First-principles data

- Al(CH3) adsorbed on Rh(211), supercell area of 1.07 nm²: rev-vdW-DF2 surface work function at 7.5 adsorbates/nm² 4.79 eV, mean net charge per adsorbate from Bader analysis, coverage 7.5 per nm² 1.22 e, surface work function at 8.4 adsorbates/nm² 4.76 eV, mean net charge per adsorbate from Bader analysis, coverage 8.4 per nm² 1.22 e, surface work function at 9.4 adsorbates/nm² 4.66 eV, mean net charge per adsorbate from Bader analysis, coverage 9.4 per nm² 1.22 e
- the reaction NiCl2* + SiI3* → NiCl* + SiClI3* on Ni-terminated δ-Ni2Si(100) (axes b < a < c): rev-vdW-DF2 (remark: this method puts whole depositions too far uphill) reaction energy at infinite separation of the adsorbed species 1.29 eV
- the reaction SiCl2N(C(CH3)(NCH3))(CH3)* → SiClN(C(CH3)(NCH3))(CH3)* + Cl* on Sc/Si-terminated ScSi(010) (axes c < a < b): rev-vdW-DF2 (remark: this method missed its lab check) transition-state energy relative to the adsorbed reactant 0.15 eV
- single-silanol-terminated (101) surface of α-cristobalite SiO2 with a hydroxyl density of 4.9 nm⁻², etch step (*O)SiF3 + MeOH(g) → *OH + SiF3(OCH3)(g) (MeOH breaking the last Si-O back bond; once the site has reacted with 2 HF), cell area 1.63 nm²: HSE06-D3(BJ)//r²SCAN+rVV10 with a ωB97M-V cluster correction (remark: r2SCAN+rVV10 missed its lab check on barriers; a higher saddle may lie on the way; the saddle covers only a later part of the step; the saddle covers only part of the step) transition-state energy relative to the adsorbed products 0.95 eV